Simulation summary

Crystal & Space group & Method & Result \\
\hline
GdOsB₄ & Pbam & DFT (r2SCAN) & elastic constant (C11) 515 GPa; elastic constant (C12) 102 GPa; elastic constant (C13) 115 GPa; elastic constant (C22) 512 GPa; elastic constant (C23) 117 GPa; elastic constant (C33) 462 GPa \\
VFeNiPt & I-4m2 & DFT (r2SCAN) & elastic constant (C11) 270 GPa; elastic constant (C12) 170 GPa; elastic constant (C13) 151 GPa; elastic constant (C33) 282 GPa; elastic constant (C44) 119 GPa; elastic constant (C66) 149 GPa \\
C₁₀H₁₈BrNO₄S & P2₁ & r²SCAN+rVV10 & elastic constant (C11) 39.0 GPa; elastic constant (C12) 12.8 GPa; elastic constant (C13) 11.3 GPa; elastic constant (C22) 34.0 GPa; elastic constant (C23) 13.6 GPa; elastic constant (C33) 20.6 GPa \\
La₃Co & Pnma & DFT (r2SCAN) & elastic constant (C44) 7.8 GPa; elastic constant (C55) 15.7 GPa; elastic constant (C66) 12.6 GPa \\
Tl₂Se₃ & C2/c & r²SCAN+rVV10 & elastic constant (C11) 35.3 GPa; elastic constant (C12) 20.9 GPa; elastic constant (C13) 23.1 GPa; elastic constant (C22) 64.2 GPa; elastic constant (C23) 17.0 GPa; elastic constant (C33) 43.6 GPa \\
C₂H₉BKN & P2₁/c & r²SCAN+rVV10 & elastic constant (C11) 22.0 GPa; elastic constant (C12) 3.8 GPa; elastic constant (C13) 6.0 GPa; elastic constant (C22) 18.2 GPa; elastic constant (C23) 13.0 GPa; elastic constant (C33) 18.9 GPa \\
Sr2NiRhO6 & P21/c & r²SCAN+U & elastic constant (C44) 67.1 GPa; elastic constant (C55) 73.9 GPa; elastic constant (C66) 44.2 GPa; elastic constant (C15) -4.0 GPa; elastic constant (C25) -1.5 GPa; elastic constant (C35) 2.5 GPa \\
Cu₄Au₅Zn₄ & I4/m & DFT (r2SCAN) & elastic constant (C16) 0.2 GPa \\
(C4H10O2N)Cl·H2O & P1 & r²SCAN+rVV10 & elastic constant (C44) 6.8 GPa; elastic constant (C55) 11.9 GPa; elastic constant (C66) 6.5 GPa; elastic constant (C14) -1.5 GPa; elastic constant (C15) -0.3 GPa; elastic constant (C16) -3.7 GPa \\
La₄Zn₂N & C2/m & DFT (r2SCAN) & elastic constant (C46) 2.2 GPa \\
Mg11Mn2O13 & Immm & r²SCAN+U & elastic constant (C11) 334 GPa; elastic constant (C12) 99.4 GPa; elastic constant (C13) 56.8 GPa; elastic constant (C22) 293 GPa; elastic constant (C23) 104 GPa; elastic constant (C33) 339 GPa \\
CaLa₂InN & P4/mmm & r²SCAN+rVV10 & elastic constant (C11) 135 GPa; elastic constant (C12) 38.6 GPa; elastic constant (C13) 37.6 GPa; elastic constant (C33) 110 GPa; elastic constant (C44) 50.1 GPa; elastic constant (C66) 43.4 GPa \\
Sr₂Sb₂O₂Te₃ & C2/m & r²SCAN+rVV10 & elastic constant (C46) -1.0 GPa \\
Cr₅GeB₂ & I4/mcm & DFT (r2SCAN) & elastic constant (C11) 360 GPa; elastic constant (C12) 88.7 GPa; elastic constant (C13) 57.5 GPa; elastic constant (C33) 278 GPa; elastic constant (C44) 146 GPa; elastic constant (C66) 142 GPa \\
Ga₂Te₂Se & Cc & r²SCAN+rVV10 & elastic constant (C11) 50.4 GPa; elastic constant (C12) 19.6 GPa; elastic constant (C13) 8.9 GPa; elastic constant (C22) 62.2 GPa; elastic constant (C23) 13.3 GPa; elastic constant (C33) 80.3 GPa \\
Nb2W3Mo3 & Immm & DFT (r2SCAN) & elastic constant (C44) 102 GPa; elastic constant (C55) 98.9 GPa; elastic constant (C66) 150 GPa \\
MnCoRhSi & F4̄3m & DFT (r2SCAN) & elastic constant (C11) 312 GPa; elastic constant (C12) 178 GPa; elastic constant (C44) 123 GPa \\
raspite-type PbWO₄ & - & DFT (r2SCAN) & elastic constant (C44) 27.6 GPa; elastic constant (C55) 17.8 GPa; elastic constant (C66) 49.5 GPa; elastic constant (C15) 6.1 GPa; elastic constant (C25) 8.9 GPa; elastic constant (C35) 3.0 GPa \\
Y₇In₃N₂ & Cmmm & DFT (r2SCAN) & elastic constant (C11) 159 GPa; elastic constant (C12) 39.1 GPa; elastic constant (C13) 42.3 GPa; elastic constant (C22) 123 GPa; elastic constant (C23) 41.9 GPa; elastic constant (C33) 175 GPa \\
CaCuZn₂ & Cmcm & DFT (r2SCAN) & elastic constant (C11) 94.7 GPa; elastic constant (C12) 33.0 GPa; elastic constant (C13) 54.2 GPa; elastic constant (C22) 55.6 GPa; elastic constant (C23) 22.1 GPa; elastic constant (C33) 95.9 GPa \\
Y₃RuPt₂ & P4/mmm & DFT (r2SCAN) & elastic constant (C11) 198 GPa; elastic constant (C12) 73.7 GPa; elastic constant (C13) 92.0 GPa; elastic constant (C33) 178 GPa; elastic constant (C44) 42.6 GPa; elastic constant (C66) 40.9 GPa \\
BaMg₂In & Cmcm & DFT (r2SCAN) & elastic constant (C44) 10.8 GPa; elastic constant (C55) 22.3 GPa; elastic constant (C66) 15.6 GPa \\
AgMgGaSe3 & Cm & r²SCAN+rVV10 & elastic constant (C46) -6.5 GPa \\
MgMnSiO₅ & P1̄ & r²SCAN+U & elastic constant (C44) 107 GPa; elastic constant (C55) 93.5 GPa; elastic constant (C66) 73.8 GPa; elastic constant (C14) 25.0 GPa; elastic constant (C15) 49.9 GPa; elastic constant (C16) -59.3 GPa \\